Calculated properties

freestanding (100)-oriented monoclinic ZrO₂ (P21/c) thin film with a thickness of 6 cation layers, NH-for-O exchange at a coverage of 2 per 28 Å² on each surface / r2SCAN+rVV10 (remark: not checked against measurements) / ⟨q_Bader⟩ of cations in cation layer 1 (surface layer = 1, average of both faces): 2.52 e / ⟨q_Bader⟩ of cations in cation layer 2 (surface layer = 1, average of both faces): 2.62 e / ⟨q_Bader⟩ of cations in cation layer 3 (surface layer = 1, average of both faces): 2.67 e
gas-phase reaction CoCp(CO) + C6H5OH → CoH(OC6H5)Cp(CO), second reactant: a molecular model of a phenolic hydroxyl; surface modeled: an oxidised carbon mask, or a resist / transition-state theory with Eckart tunneling on r2SCAN-D4//ωB97X-D3(BJ) (remark: not checked against measurements; needs a change of spin, so may be far slower) / log10 of the HPL rate coefficient (cm³ molecule⁻¹ s⁻¹) on the singlet PES at 100 °C: -21.0 / log10 of the HPL rate coefficient (cm³ molecule⁻¹ s⁻¹) on the singlet PES at 200 °C: -20.1 / log10 of the HPL rate coefficient (cm³ molecule⁻¹ s⁻¹) on the singlet PES at 300 °C: -19.5 / log10 of the HPL rate coefficient (cm³ molecule⁻¹ s⁻¹) on the singlet PES at 400 °C: -19.0
adsorbed NF₃ on the O-terminated TiN(111) surface, where O fully occupies the next N layer and every third O carries one H, adsorbed without dissociation, 1.08/nm² / r2SCAN+rVV10 (remark: not checked against measurements; an idealized termination; at best metastable, as a reacted form is lower in r2SCAN+rVV10) / E_ads (negative for stable adsorption): -0.26 eV
initially bare Si0.5Ge0.5(100), with buckled dimers (p(2×2)), after adsorbing 4.9 Br per nm², reaction Br(g) → Br(surface), 1.23 nm² cell / r2SCAN+rVV10 (remark: this method missed its lab check on metals; one random arrangement of the alloy) / average ΔE of reaction over the coverage range from zero to the present coverage: -3.38 eV
H⁻ + TaHCl dissociation channel of isolated TaH₂Cl⁻ / ωB97M-V//ωB97X-D3(BJ) (remark: not checked against measurements; a ground state's spin is unsure) / energy change on dissociation at 0 K: 3.54 eV
gas-phase dissociation ZnH(SMe)⁻ → Zn(SMe)⁻ + H / ωB97M-V//ωB97X-D3(BJ) (remark: not checked against measurements) / energy change on dissociation at 0 K: 1.77 eV
a free-standing (100) film of 6 cation layers cut from rutile (P42/mnm) SnO2, 2×1 cell, with 2 × (O replaced by NH) on each face per 30 Å² cell / r2SCAN+rVV10 (remark: not checked against measurements; sensitive to the arrangement of H) / average metal–nitrogen bond distance for N bonded to 3 cations on the side with the lower vacuum level: 2.08 Å / avg. N Bader charge (bound to 3 cations, lower-E_vac face): -1.51 e / average cation–NH₂ bond length for NH₂ coordinated to 2 cations on the lower-vacuum-level face: 2.23 Å / avg. Bader charge of 2-fold cation-coordinated NH₂ on the slab face with lower E_vac: -0.51 e / average metal–oxygen bond distance for O bonded to 2 cations on the side with the lower vacuum level: 2.02 Å / avg. O Bader charge (bound to 2 cations, lower-E_vac face): -1.20 e
cuprite (cuprous oxide), Cl_O defect, ground-state structure at each charge state q / HSE06 hybrid DFT (remark: not checked against measurements) / change in charged-state formation energy at E_F = VBM, q = +1, hydrostatic ΔV/V = -1.5%: 217 meV / change in charged-state formation energy at E_F = VBM, q = +1, hydrostatic ΔV/V = +1.5%: -212 meV / formation energy at -2% (001) biaxial strain relative to the unstrained crystal, charge state +1, Fermi level at the valence band maximum: 134 meV / formation energy at +2% (001) biaxial strain relative to the unstrained crystal, charge state +1, Fermi level at the valence band maximum: 6 meV / change in defect formation energy at -1% strain under uniaxial stress along [110], charge state +1, Fermi level at the VBM: 36 meV / change in defect formation energy at +1% strain under uniaxial stress along [110], charge state +1, Fermi level at the VBM: 2 meV